First-principles data

Compound	Symmetry	System	Functional	Remark	Surface energy [J m-2]
ordered Ga$_{0.5}$Al$_{0.5}$Sb	#160	(11$\bar{2}$0)-oriented surface, 8.7 Å film	PBEsol	-	0.59
In$_{2}$GaAs$_{3}$	#44	(100)-oriented surface, 4.2 Å film	PBE+D3	doubtful: it includes the strain energy of another functional's geometry	0.54
CuSn4	Ccce	(010) surface, 18.1 Å film	PET-OMAD-S (machine-learned potential)	-	0.36
GaAl$_{2}$As$_{3}$	#44	(010)-oriented surface, 12.2 Å film	PBE	-	0.73